We ran DFT-PBEsol on Ge substituting for As in B4P2AsSb (space group Cm) (1 in 4) and found that its theoretical largest E_g near the Fermi energy is 0.519 eV and its theoretical E_LUMO − E_HOMO is 0.000 eV.